Simulation summary

CsGeO6I in P312 | AM05 | theoretical maximum gap around the Fermi energy 2.924 eV | theoretical E_gap (HOMO-LUMO) 2.924 eV
Ba2Sn3S8 in C2/m, neutral Sn monovacancy (site 2 of 2), 26-atom supercell | HSE06 hybrid DFT | theoretical maximum gap around the Fermi energy 1.519 eV | theoretical E_gap (HOMO-LUMO) 1.519 eV
BaSe2S in P-42_1m, (1 0 0) facet, 3.5 Å thick film | HSE06 hybrid DFT | EA 3.06 eV
Hf3Co2Au3 in P-62m, (10-10) facet, 18.0 Å thick film | HSE06 hybrid DFT | density of states within about 0.2 eV of the Fermi energy 0.427 states/eV per atom
Rh3Al in P4/mbm, Cd substitutional on Al, 1 out of 8 | r2SCAN meta-GGA | substitution energy 2.84 eV
TiMo2NbC4 in P-1, neutral antisite Nb on the Mo sublattice, 32-atom supercell | r2SCAN meta-GGA | density of states within about 0.4 eV of the Fermi energy 0.301 states/eV per atom
Hf4CoAg in P4/mmm, (1 1 0) facet, 8.9 Å thick film | HSE06 hybrid DFT (remark: doubtful: it includes the strain energy of another functional's geometry) | surface energy per unit area 2.04 J m-2
Sr4Mg3 in I4/mmm, (1 0 1) facet, 8.1 Å thick film | DFT (PBEsol) | theoretical band gap Eg 0.00 eV
Mg12AuIn3 in P4/mmm, Tl substitutional on In (site 1 of 2), 1 out of 6 | TM (remark: doubtful: it includes the strain energy of another functional's geometry) | substitution energy 0.21 eV
Rb2PdI2Br4 in I4/mmm, Cl substitutional on Br, 1 out of 16 | r2SCAN meta-GGA | substitution energy -0.24 eV
In3Se4 in R-3m, Sr substitutional on In (3-fold site), 1 out of 12 | TM (remark: doubtful: it includes the strain energy of another functional's geometry) | substitution energy -2.21 eV
1T-PdSe2 in P-3m1, (11-20) facet, 3.8 Å thick film | HSE06 hybrid DFT | theoretical band gap Eg 0.00 eV; vs experiment: bulk PdSe2 (distorted pyrite-type orthorhombic, Pbca): band gap = 0.4 eV
YH6Cu3O6Cl3 in P-3m1, F substitutional on Cl (14-fold site), 1 out of 6 | r2SCAN meta-GGA (remark: not the ground state) | net magnetic moment of the simulation cell (spin only) 6 μ_B | largest local magnetic moment (spin contribution) 0.713 μ_B
Sc5Si3 in P6_3/mcm, neutral Sc monovacancy (8-fold site), 32-atom supercell, Si-rich conditions | DFT (PBEsol) | formation energy E_f 1.59 eV
Sn5Ge3Si4 in Pm | r²SCAN+rVV10 | density of states within about 0.4 eV of the Fermi energy 0.080 states/eV per atom
LaNiSnSi in Cmcm, (0 0 1) facet, 4.3 Å thick film | SOGGA | density of states within about 0.2 eV of the Fermi energy 1.135 states/eV per atom
YRhAu2 in I4/mmm | r²SCAN+SOC | theoretical band gap Eg 0.00 eV
monoclinic LaTaO4, C substitutional on O (site 3 of 4), doped with 3.12% carbon | DFT (PBEsol) (remark: doubtful) | theoretical maximum gap around the Fermi energy 1.012 eV
Nb8As3P5 in Pmm2, Sb substituting for P (site 3 of 5), 10% Sb | r2SCAN meta-GGA | density of states within about 0.4 eV of the Fermi energy 0.260 states/eV per atom
NbVI6 in P-31m, neutral I self-interstitial, 24-atom host supercell, chemical potentials taken from the elemental phases | r²SCAN+D3(BJ) | formation energy E_f 2.54 eV
Cd5Zn2Se3Te4 in R3m, neutral Zn monovacancy (next to 1 Se and 3 Te), 42-atom host supercell, chemical potentials taken from the elemental phases | DFT (PBEsol) | formation energy E_f 2.54 eV
W2MoSe2Te4 in P-6m2 | DFT-LDA | theoretical maximum gap around the Fermi energy 0.292 eV | theoretical E_gap (HOMO-LUMO) 0.292 eV
W3MoS2Se6 in Cm, Nb substituting for W (next to 6 Se), 1 in 6 | vdW-DF-cx (remark: doubtful) | net magnetic moment of the simulation cell (spin only) 0.002 μ_B | largest local magnetic moment (spin contribution) 0.001 μ_B
ordered Cd0.8Hg0.2S0.8Se0.2 in Cm, (0 1 0) facet, 6.2 Å thick film | DFT (PBEsol) | ionization potential (IP) 5.74 eV
MgLa3AlS7 in P6_3, Br substitutional on S (site 3 of 3), 1 out of 14 | r2SCAN meta-GGA | lattice parameter a 10.40 Å | unit-cell parameter c 6.012 Å | mean separation between the doped site and its nearest neighbour (NN) 2.490 Å | per-atom volume change ΔV/V0 0.813 %
HfSnS4 in Pmc2_1, atomically thin sheet, 1L nanosheet | HSE06+D3 | theoretical band gap Eg 1.25 eV
Hf4Ti3C2N5 in R3m | AM05 | density of states within about 0.4 eV of the Fermi energy 0.313 states/eV per atom
Mn5FeCo6 in Cmmm, (0 1 0) facet, 17.9 Å thick film | r2SCAN meta-GGA | net magnetization 2.29 μ_B/atom
RuNi4 in I4/m, (1 1 0) facet, 11.9 Å thick film | r²SCAN+rVV10 | theoretical band gap Eg 0.00 eV
LiAuBr2 in R-3m | RS-DDH | theoretical band gap Eg 4.38 eV
L21 YAg2In, (1 1 0) facet, 7.3 Å thick film | PET-OMat-S (machine-learned potential) | surface energy per unit area 0.90 J m-2
In2AsBi in I-42d | HSE06 hybrid DFT (remark: doubtful) | theoretical maximum gap around the Fermi energy 0.343 eV | theoretical E_gap (HOMO-LUMO) 0.343 eV